Simulation summary

At the PBEsol level, Mo2Pd5Ir (Amm2) shows a DOS near E_F (about ±0.2 eV) of 0.782 states/eV per atom.
At the r2SCAN level, Ta8MnMo (P-1) shows a DOS near E_F (about ±0.2 eV) of 0.880 states/eV per atom.
According to rMS-RPBEl, niobium nitride (Pm-3m) has a DOS near E_F (about ±0.2 eV) of 0.815 states/eV per atom.
According to WC, MgYAl4 (Immm) has a DOS near E_F (about ±0.2 eV) of 0.365 states/eV per atom.
According to PBEsol, Ag3Au2Zn (P4/mmm) (constrained to the Mg3Au2Zn lattice) has a DOS near E_F (about ±0.2 eV) of 0.268 states/eV per atom, a direction-averaged ω_p of 7.854 eV, a basal-plane Drude plasma energy ħω_p of 7.919 eV, an intraband plasma frequency ω_p (E ∥ c) of 7.722 eV, an orientation-averaged ρλ product of 9.663 10⁻¹⁶ Ω m² and a resistivity–mean free path product in the basal plane of 9.433 10⁻¹⁶ Ω m².
According to r2SCAN, Pd5Zn (Cmmm) has a DOS near E_F (about ±0.2 eV) of 0.985 states/eV per atom.
At the HSE12s level, WRuAg2 (I-4m2) shows a DOS near E_F (about ±0.2 eV) of 0.431 states/eV per atom and a Fermi-surface average of v_F of 3.293 10⁵ m/s.
At the r2SCAN level, WMo2Pt (P4/mmm) shows a DOS near E_F (about ±0.2 eV) of 0.749 states/eV per atom and a Fermi-surface average of v_F of 6.275 10⁵ m/s.